crystal  system  functional  remark  d(O–H) [angstrom]  O–Xe bond length to the adsorbate [angstrom]  r(H···O) as hydrogen-bond donor [angstrom]  hydrogen-bond distance to the H of the donor O–H group [angstrom]
low-cristobalite SiO2 (101) facet terminated by single silanols at 4.9/nm²  surface O atom (bonded to H, and to Xe of the adsorbate; accepting an H bond from O, donating an H bond to O; 1.4 Å above the adsorbate-free surface's top heavy atom) beside reacted XeF2 (split into FHOXe (with OH from the slab, with no bond to the surface) and F (on Si)), θ = 0.61 nm⁻²  r²SCAN+rVV10  other products may be lower  0.98  2.08  1.95  1.69